DFT results

r2SCAN predicts that ZrAgAu (P-6m2) has an imaginary dielectric function ε2 (interband only) at 0.5 eV of 27, an imaginary dielectric function ε2 (interband only) at 0.75 eV of 22, an imaginary dielectric function ε2 (interband only) at 1 eV of 31, an imaginary dielectric function ε2 (interband only) at 1.25 eV of 26, an imaginary dielectric function ε2 (interband only) at 1.5 eV of 34 and an imaginary dielectric function ε2 (interband only) at 2 eV of 30. r2SCAN predicts that PdInSb (F-43m) has an imaginary dielectric function ε2 (interband only) at 0.5 eV of 15, an imaginary dielectric function ε2 (interband only) at 0.75 eV of 25, an imaginary dielectric function ε2 (interband only) at 1 eV of 18, an imaginary dielectric function ε2 (interband only) at 1.25 eV of 15, an imaginary dielectric function ε2 (interband only) at 1.5 eV of 14 and an imaginary dielectric function ε2 (interband only) at 2 eV of 27.